Calculated properties

Q: What does r²SCAN give for the (0001) surface of rhombohedral MgAg3Ga3 intermetallic (R-3) (10.4 Å thick)?
A: The average distance from each atom to its closest neighbor is 2.683 angstrom, the slab thickness d between the centres of the outermost atoms is 8.618 angstrom and the shortest nearest-neighbor distance is 2.602 angstrom.

Q: What does r²SCAN give for the (100) surface of tetragonal MgIrZn2 intermetallic (I4/mmm) (3.8 Å thick)?
A: The average distance from each atom to its closest neighbor is 2.554 angstrom, the slab thickness d between the centres of the outermost atoms is 3.635 angstrom and the shortest nearest-neighbor distance is 2.545 angstrom.

Q: What does PBEsol give for a slab cut parallel to the (100) plane of Ru2Co3 intermetallic (film thickness ~11 Å, {211}-oriented with respect to the parent cubic axes, Cu in place of the outermost Ru) (remark: doubtful)?
A: The average distance from each atom to its closest neighbor is 2.442 angstrom, the thickness excluding van der Waals radii is 9.841 angstrom and the substituent–host nearest-neighbor distance in the film is 2.414 angstrom.

Task: estimate the PBEsol result for a slab cut parallel to the (100) plane of Hf4Ru3Ir intermetallic (film thickness ~11 Å, {110}-oriented with respect to the parent cubic axes, Co in place of the outermost Ru).
Answer: average distance from each atom to its closest neighbor 2.677 angstrom, thickness excluding van der Waals radii 9.163 angstrom and substituent–host nearest-neighbor distance in the film 2.498 angstrom

Task: estimate the PBEsol result for a slab cut parallel to the (0001) plane of NbCo3 intermetallic (roughly 14 Å in thickness, outermost Co sites occupied by Rh).
Answer: average distance from each atom to its closest neighbor 2.480 angstrom and thickness excluding van der Waals radii 12.57 angstrom

Q: What does r²SCAN give for the (110) surface of Ru4Pt3 (I4/mmm) (7.6 Å film)?
A: The average distance from each atom to its closest neighbor is 2.577 angstrom, the slab thickness d between the centres of the outermost atoms is 5.740 angstrom and the shortest nearest-neighbor distance is 2.494 angstrom.

Q: What does r²SCAN give for the (110) surface of TiTaNbIr (F-43m) (6.7 Å film)?
A: The average distance from each atom to its closest neighbor is 2.686 angstrom, the slab thickness d between the centres of the outermost atoms is 4.724 angstrom and the shortest nearest-neighbor distance is 2.596 angstrom.

Task: estimate the r²SCAN result for the monoclinic NbWGe2Si2(100) surface (C2/m) (4.1 Å thick).
Answer: average distance from each atom to its closest neighbor 2.527 angstrom, slab thickness d between the centres of the outermost atoms 3.067 angstrom and shortest nearest-neighbor distance 2.502 angstrom

Q: What does r²SCAN give for the trigonal Na2Nb2Se3S(11-20) surface (P3m1) (7.0 Å thick)?
A: The average distance from each atom to its closest neighbor is 2.582 angstrom, the slab thickness d between the centres of the outermost atoms is 5.975 angstrom and the shortest nearest-neighbor distance is 2.359 angstrom.

Task: estimate the r²SCAN result for the (010) surface of Ca2N2I (C2/c) (8.1 Å film).
Answer: average distance from each atom to its closest neighbor 2.093 angstrom, slab thickness d between the centres of the outermost atoms 7.557 angstrom and shortest nearest-neighbor distance 1.259 angstrom

Task: estimate the HSE06 result for the (100) surface of tetragonal PbCdZn2Se4 (lead cadmium zinc selenide) (I-4) (15.3 Å thick).
Answer: average distance from each atom to its closest neighbor 2.517 angstrom, slab thickness d between the centres of the outermost atoms 15.65 angstrom and shortest nearest-neighbor distance 2.385 angstrom

Q: What does HSE06 give for the (001) surface of monoclinic RhNbO4 (rhodium niobium oxide) (P2/c) (10.2 Å thick)?
A: The average distance from each atom to its closest neighbor is 1.898 angstrom, the slab thickness d between the centres of the outermost atoms is 9.431 angstrom and the shortest nearest-neighbor distance is 1.811 angstrom.

Q: What does PBEsol give for the (100) surface of orthorhombic MnFe7 intermetallic (Cmmm) (4.2 Å thick) (remark: doubtful)?
A: The average distance from each atom to its closest neighbor is 2.378 angstrom, the slab thickness d between the centres of the outermost atoms is 3.019 angstrom and the shortest nearest-neighbor distance is 2.331 angstrom.

Task: estimate the r²SCAN result for the (11-20) surface of trigonal ScAu2Zn2Ga intermetallic (P-3m1) (8.9 Å thick).
Answer: average distance from each atom to its closest neighbor 2.699 angstrom, slab thickness d between the centres of the outermost atoms 6.936 angstrom and shortest nearest-neighbor distance 2.570 angstrom

Q: What does r²SCAN give for the (0001) surface of trigonal In2Te (indium telluride) (P-3m1) (5.5 Å thick)?
A: The average distance from each atom to its closest neighbor is 3.163 angstrom, the slab thickness d between the centres of the outermost atoms is 3.692 angstrom and the shortest nearest-neighbor distance is 3.163 angstrom.

Q: What does PBEsol give for the (001) surface of monoclinic EuGa intermetallic (C2/m) (10.5 Å thick)?
A: The average distance from each atom to its closest neighbor is 2.902 angstrom, the slab thickness d between the centres of the outermost atoms is 8.663 angstrom and the shortest nearest-neighbor distance is 2.627 angstrom.

Task: estimate the r²SCAN result for the (11-20) surface of rhombohedral CsCrTe2 (cesium chromium telluride) (R-3m) (6.2 Å thick).
Answer: average distance from each atom to its closest neighbor 2.987 angstrom, slab thickness d between the centres of the outermost atoms 5.634 angstrom and shortest nearest-neighbor distance 2.662 angstrom

Q: What does HSE06+D3 give for a freestanding sheet of monoclinic In5Ga3Te2Se6 (Cm) (2L)?
A: The average distance from each atom to its closest neighbor is 2.569 angstrom, the thickness excluding van der Waals radii is 14.05 angstrom and the average interlayer spacing is 8.574 angstrom.

Q: What does PBEsol give for the rhombohedral SnGe4S2Se3(11-20) surface (R3m) (3.9 Å thick)?
A: The average distance from each atom to its closest neighbor is 2.507 angstrom, the slab thickness d between the centres of the outermost atoms is 2.317 angstrom and the shortest nearest-neighbor distance is 2.431 angstrom.

Task: estimate the HSE06 result for the (110) surface of tetragonal ZrMoO4 (zirconium molybdenum oxide) (I41/amd) (8.8 Å thick).
Answer: average distance from each atom to its closest neighbor 2.072 angstrom, slab thickness d between the centres of the outermost atoms 7.112 angstrom and shortest nearest-neighbor distance 1.994 angstrom

Q: What does PBEsol give for the (100) surface of tetragonal FePtPdNi intermetallic (I-4m2) (5.7 Å thick)?
A: The average distance from each atom to its closest neighbor is 2.568 angstrom, the slab thickness d between the centres of the outermost atoms is 3.832 angstrom and the shortest nearest-neighbor distance is 2.517 angstrom.

Task: estimate the r²SCAN result for the (11-20) surface of trigonal Mo3RuCo2Si3 (molybdenum ruthenium cobalt silicide) (P3m1) (5.9 Å thick).
Answer: average distance from each atom to its closest neighbor 2.326 angstrom, slab thickness d between the centres of the outermost atoms 4.022 angstrom and shortest nearest-neighbor distance 2.233 angstrom

Task: estimate the r²SCAN result for the (001) surface of Sc2Ta3C4 (C2/m) (6.9 Å film).
Answer: average distance from each atom to its closest neighbor 2.168 angstrom, slab thickness d between the centres of the outermost atoms 5.289 angstrom and shortest nearest-neighbor distance 2.121 angstrom

Task: estimate the r²SCAN result for the rhombohedral dibarium nitride(10-11) surface (R-3m) (10.1 Å thick).
Answer: average distance from each atom to its closest neighbor 2.647 angstrom, slab thickness d between the centres of the outermost atoms 8.249 angstrom and shortest nearest-neighbor distance 2.586 angstrom

Task: estimate the r²SCAN result for the (100) surface of monoclinic NiAl2 intermetallic (C2/m) (12.8 Å thick).
Answer: average distance from each atom to its closest neighbor 2.487 angstrom, slab thickness d between the centres of the outermost atoms 11.16 angstrom and shortest nearest-neighbor distance 2.424 angstrom

Task: estimate the PBEsol result for a (100) film of Sc2Ni2In (about 7 Å thick (on the ordered crystal's own axes), with Fe for the outermost Ni).
Answer: average distance from each atom to its closest neighbor 2.538 angstrom, thickness excluding van der Waals radii 5.801 angstrom and substituent–host nearest-neighbor distance in the film 2.392 angstrom

Task: estimate the PBEsol result for the (001) surface of monoclinic RhNi5Cu6 intermetallic (P2/m) (6.1 Å thick).
Answer: average distance from each atom to its closest neighbor 2.439 angstrom, slab thickness d between the centres of the outermost atoms 4.170 angstrom and shortest nearest-neighbor distance 2.409 angstrom

Task: estimate the r²SCAN result for the monoclinic iron thiochromite(001) surface (C2/m) (10.2 Å thick).
Answer: average distance from each atom to its closest neighbor 2.260 angstrom, slab thickness d between the centres of the outermost atoms 9.996 angstrom and shortest nearest-neighbor distance 2.217 angstrom

Task: estimate the r²SCAN result for the (100) surface of orthorhombic Y2Ni2Ga intermetallic (Immm) (8.3 Å thick).
Answer: average distance from each atom to its closest neighbor 2.566 angstrom, slab thickness d between the centres of the outermost atoms 6.346 angstrom and shortest nearest-neighbor distance 2.357 angstrom

Q: What does r²SCAN give for the (11-20) surface of hexagonal CaZnSi (calcium zinc silicide) (P63/mmc) (6.3 Å thick)?
A: The average distance from each atom to its closest neighbor is 2.583 angstrom, the slab thickness d between the centres of the outermost atoms is 4.517 angstrom and the shortest nearest-neighbor distance is 2.335 angstrom.

Q: What does r²SCAN give for the (110) surface of tetragonal BaCa2Mg intermetallic (P4mm) (8.7 Å thick)?
A: The average distance from each atom to its closest neighbor is 3.538 angstrom, the slab thickness d between the centres of the outermost atoms is 6.424 angstrom and the shortest nearest-neighbor distance is 3.278 angstrom.

Q: What does r²SCAN give for the (101) surface of tetragonal CoPt intermetallic (P4/nmm) (10.0 Å thick)?
A: The average distance from each atom to its closest neighbor is 2.470 angstrom, the slab thickness d between the centres of the outermost atoms is 8.879 angstrom and the shortest nearest-neighbor distance is 2.330 angstrom.